Task: estimate the rev-vdW-DF2 result for ZrHCp2Cl adsorbed on Al-terminated D023-ZrAl3(110) (remark: some starts fell apart, so it may be short-lived).
Answer: zirconium–hydrogen bond length in the adsorbate 1.89 Å